α-lanthanum scandium borate(10-2) slab, outermost layer half a layer of B4O12, subsurface LaSc3, from the bulk band edges | DFT-r2SCAN | CBM depth below vacuum 2.6 eV
zinc oxide, Ag–Li complex (Ag_Zn–Li_Zn) | PBE0 | transition level ε(1-/0) measured from the VBM 1.02 eV | transition level ε(2-/1-) measured from the VBM 2.11 eV
Ba5O21Si8(100) slab in C2/c, monoclinic, outermost layer O, subsurface Ba, from the bulk band edges | DFT-r2SCAN | CBM depth below vacuum 1.2 eV
Mo3NbW4(001) slab in Pmmm, orthorhombic, outermost layer NbW, subsurface WMo and, on the other side, outermost layer WMo, subsurface WMo and WMo | DFT-r2SCAN | mean E_surf 3.14 J m⁻² | azimuthally averaged mean surface stress (tensile > 0) 3.9 N/m
SiTe3Yb in R-3, rhombohedral | r2SCAN+rVV10 | minimum Si–Si interatomic distance 2.30 Å | shortest Si–Te bond length 2.52 Å | shortest Yb–Te bond length 3.08 Å
potassium indium diphosphate(110) slab in P2_1/c, monoclinic, outermost layer O, subsurface half a layer of K2O2 and K, from the bulk band edges | DFT-HSE06 | CBM depth below vacuum 2.0 eV
CdZn2Te3 in Cc, (010) surface, ending in CdZnTe over Te, from the bulk band edges | r2SCAN+rVV10 | CBM depth below vacuum 3.9 eV
Ir3O8Ru in Immm, orthorhombic, dilute Si impurity | DFT-r2SCAN (remark: it replaces Ru) | E_sol at the solubility limit 1.46 eV | ΔV on adding the solute -8.0 Å³ per solute atom